First-principles data

## KNa2CuBr4 (space group Cmcm)
r²SCAN+rVV10 results
effective mass of electrons: 0.35 m_e

## SiO$_{2}$ (silica) (space group Pm-3m)
r²SCAN results
effective mass of electrons: 0.79 m_e
measured: SiO2 (amorphous): electron mass 0.5 m_e (film, tunnelling effective mass, thermally grown thin oxide, Fowler-Nordheim tunnelling)